tantalum tungsten oxide (TaWO<sub>5</sub>) (C2/c) by GAM (remark: doubtful: it relaxed to a cell whose proportions differ from the given one's by over 8%) => formation energy from the elements -1.9 eV per atom
Nb5Mn4Ru (P4/mmm), +2% biaxial strain in the (001) plane by DFT (PBEsol) => V/N 15 Å^3/atom
C<sub>5</sub>H<sub>4</sub>N<sub>2</sub>O<sub>3</sub>S<sub>2</sub> (P-1), -1.2% biaxial strain parallel to (001) by r²SCAN+D3(BJ) (remark: doubtful) => reciprocal of the direction-averaged inverse hole effective mass 1.795 mₑ
BaMgPF (P4/nmm) by rev-vdW-DF2 => elastic tensor component C<sub>33</sub> 68.04 GPa, elastic tensor component C<sub>44</sub> 30.90 GPa, Poisson's ratio ν<sub>H</sub> in the Hill approximation 0.248, polycrystalline longitudinal sound velocity 4.787 km/s, shear sound speed (polycrystalline) 2.770 km/s, Debye temperature from elastic constants 326.2 K
niobium titanium nitride (Nb<sub>2</sub>TiN<sub>3</sub>) (Immm) by DFT (r2SCAN) => length of lattice vector a 3.052 Å, b 4.348 Å, lattice parameter c 9.334 Å, density 7.392 g/cm³, mean nearest-neighbour distance 2.139 Å, smallest first-neighbour distance of niobium 2.182 Å
Ti3PO2 (P-3m1) by DFT (r2SCAN) => V/N 11 Å^3/atom
YGeTaO<sub>6</sub> (P-31c) by DFT (r2SCAN) => V/N 12 Å^3/atom
Mg<sub>2</sub>HgSe<sub>2</sub>Te (Cm) by optPBE-vdW => V/N 31 Å^3/atom